First-principles data

Dy4B4O11F2 [C2/c, #15]
functional: DFT-r2SCAN
per-atom electron population of the occupied F(2p) states: 5.6
occupied F 2p band center relative to the valence band maximum: -3.69 eV

Ti2RhPdAl2 [P-6m2, #187]
functional: DFT-r2SCAN
spectral extent of optical hyperbolicity: 0.00 eV
absorptive part ε_2 of the interband dielectric function averaged from 800 to 2500 nm: 51

L21 SmAg2In
functional: DFT-r2SCAN
Drude plasma energy ħΩ_p: 4.67 eV
v_F,rms: 7.31 ×10⁵ m/s
electrical resistivity times electron MFP: 17.2 ×10⁻¹⁶ Ω m²

Ga2UBr8 [C2/m, #12]
functional: r²SCAN+rVV10
energy above the ground-state hull: 44 meV atom⁻¹
cohesive energy (E_coh): 3.34 eV atom⁻¹
ρ: 4.54 g/cm^3
ΔE_f with SOC: -1.157 eV atom⁻¹

MgCo2O4 [Fd-3m]
functional: GW (G₀W₀@r²SCAN)
calculated band gap: 2.7 eV

BaMg4In2 [R-3m, #166]
functional: DFT-r2SCAN
average Ba Bader charge: 1.22 e
average Mg Bader charge: 1.22 e
average In Bader charge: -3.05 e

La2Ir4CuSi3 [P-4m2, #115]
functional: DFT-r2SCAN
C11: 238 GPa
C12: 149 GPa
C13: 135 GPa
C33: 241 GPa
C44: 62.5 GPa
C66: 72.2 GPa

ScPd6Au [P4/mmm, #123]
functional: DFT-r2SCAN
bulk elastic modulus: 168 GPa

Cr2CoRh [Pmmm]
functional: DFT-r2SCAN
magnetic moment per atom: 0.0 μ_B/atom

HfNb3C2As2 [P3m1]
functional: DFT-r2SCAN
volume per atom: 15 Å³ per atom

La6Bi3Te2Se [C2/m, #12]
functional: r²SCAN+rVV10
remark: metallic, and in good metals electrons carry most of the heat
K/μ: 1.85
longitudinal elastic wave velocity (v_l): 3.72 km s⁻¹
shear-wave speed c_s: 2.08 km s⁻¹
Debye velocity: 2.32 km s⁻¹
Debye temperature: 213 K
κ_L,min: 0.42 W m⁻¹ K⁻¹

Tl3YU2Te6 [C2/m, #12]
functional: r²SCAN+rVV10
absolute local spin moment on U including SOC: 2.61 μ_B

melilite-type La2Be2GeO7
functional: DFT-r2SCAN
effective mass of conduction electrons within the a–b plane: 0.52 m0
electron effective mass m_e* along the c direction: 0.81 m0

NbFeRuZn [I-4m2, #119], ruthenium-99 Mössbauer spectra
functional: DFT-r2SCAN
chemical isomer shift of Ru relative to ruthenium metal: -0.13 mm/s
quadrupole coupling eQV_zz at the Ru site: 0.14 mm/s
principal component of the electric field gradient at the ruthenium site: 1.78 ×10²¹ V/m²
η of the EFG at Ru: 0.00

C17H18O [P-1, #2]
functional: r²SCAN+rVV10 shifted to the HSE06 gap
direct absorption edge (α = 1 μm⁻¹): 4.61 eV
calculated onset energy in excess of the band gap E_g: 0.05 eV
direct absorption edge (α = 10 μm⁻¹): 4.61 eV
direct absorption coefficient at 589 nm: 0.00 per μm
η_max of an ideal 0.5 μm thick solar cell (direct transitions only): 0.0 %

Sm2HfS5 [Pnma, #62]
functional: DFT-r2SCAN
conduction-band effective mass along b: 0.49 m0
electron effective mass m_e* along the c direction: 0.77 m0
electron effective mass along a: 0.80 m0

C4H9NO2S [P-1, #2]
functional: r²SCAN+rVV10
minimum H–N interatomic distance: 1.03 Å
minimum C–H interatomic distance: 1.09 Å
minimum C–O interatomic distance: 1.26 Å
minimum H–S interatomic distance: 1.35 Å

Ni4Pt3 [I4/mmm, #139]
functional: DFT-r2SCAN
G: 94.7 GPa
E: 250 GPa
Poisson's ratio σ: 0.32
ρ: 15.3 g/cm^3
modulus of hydrostatic compression: 232 GPa
universal anisotropic index: 0.83

TaAu3Po4 [P-43m, #215]
functional: r²SCAN + spin-orbit coupling
band gap E_g including spin-orbit coupling (r2SCAN): 0.44 eV

NaScCrCl6 [C2/c, #15]
functional: r²SCAN+U+rVV10 shifted to the HSE06 gap
refractive index extrapolated to infinite wavelength: 1.76
electronic dielectric constant: 3.11
refractive index at 589 nm: 1.79
long-wavelength birefringence: 0.058
optical birefringence at 589 nm: 0.067
Abbe no.: 33

CsRbPbSe2 [C2/m]
functional: r²SCAN+rVV10
minimum Pb–Se interatomic distance: 2.69 Å
minimum Rb–Se interatomic distance: 3.30 Å
minimum Cs–Se interatomic distance: 3.48 Å

SrPd4Sn2 [I4/mcm, #140]
functional: DFT-r2SCAN
bulk elastic modulus: 110 GPa

Co6GeSi [P4/mmm]
functional: DFT-r2SCAN
N_3d(E_F) of Co in states/(eV·Co atom): 0.49
N_4s(E_F) of Ge in states/(eV·Ge atom): 0.036
N_4p(E_F) of Ge in states/(eV·Ge atom): 0.21
N_3p(E_F) of Si in states/(eV·Si atom): 0.20

C24H28B2N16O2Sr [P-1, #2]
functional: r²SCAN+rVV10
C45: -2.2 GPa
C46: -1.3 GPa
C56: -4.2 GPa

YSc2N3 [Immm, #71]
functional: DFT-r2SCAN
dE_g/dP: -9.2 meV/GPa
calculated volume deformation potential of the band gap a_V: 1.78 eV
calculated direct-gap volume deformation potential a_V: 2.53 eV
modulus of hydrostatic compression: 194 GPa

Li3ScRh2O6 [C2/m]
functional: DFT-r2SCAN
C46: 12.6 GPa

Sr2GaAl2 [C2/m, #12]
functional: DFT-r2SCAN
resistivity × MFP, worst axis: 67.2 ×10⁻¹⁶ Ω m²

CsPbCuS2 [P2/c, #13]
functional: DFT-HSE06
calculated E_g (direct): 1.76 eV
calculated band gap with SOC: 1.41 eV
calculated minimum vertical band gap in the presence of SOC: 1.51 eV

Ti8Ge2Sb [C2/m]
functional: DFT-r2SCAN
formation enthalpy: -0.5 eV atom⁻¹

Ca2Pd9Bi [P4/mmm, #123]
functional: DFT-r2SCAN
absorption cross section per unit volume of a small sphere in water from 400 to 700 nm: 17 μm²/μm³
absorption cross section per unit volume of a small sphere in water from 700 to 1350 nm: 4.9 μm²/μm³

Y3ZrN4 [Cmmm]
functional: DFT-r2SCAN
C44: 140 GPa
C55: 150 GPa
C66: 141 GPa

BaIrIn5 [P4/mmm, #123]
functional: DFT-r2SCAN
ε″ (interband, 0.5 eV): 33
ε″ (interband, 0.75 eV): 35
ε″ (interband, 1 eV): 36
ε″ (interband, 1.25 eV): 37
ε″ (interband, 1.5 eV): 31
ε″ (interband, 2 eV): 19